At the r²SCAN level, rhombohedral Zn₂Hg₂SSe₃ (space group R3m, no. 160) shows an atomic volume of 25 A^3/atom.

At the GGA-PBEsol level, monoclinic PbCd₂ZnSe₄ (space group Pm, no. 6) shows an atomic volume of 29 A^3/atom.

According to r²SCAN, monoclinic Cs₂RbTl₃I₆ (space group C2/m, no. 12) ((001)-plane biaxial strain: -2.4%) has an atomic volume of 49 A^3/atom.

According to r²SCAN, cubic ScIr₂Hf (space group Fm3̄m, no. 225) has an atomic volume of 17 A^3/atom.